Formula, Symmetry, Method, Result
YFe4Ge6, I-42m, r2SCAN, N_4d(EF) of Y in states/(eV·Y atom) 0.041; N_3d(EF) of Fe in states/(eV·Fe atom) 0.19; N_4s(EF) of Ge in states/(eV·Ge atom) 0.003; N_4p(EF) of Ge in states/(eV·Ge atom) 0.027
GdMnSi, P4/nmm, r2SCAN, N_5d(EF) of Gd in states/(eV·Gd atom) 0.38; N_4f(EF) of Gd in states/(eV·Gd atom) 0.023; N_3d(EF) of Mn in states/(eV·Mn atom) 0.50; N_3p(EF) of Si in states/(eV·Si atom) 0.078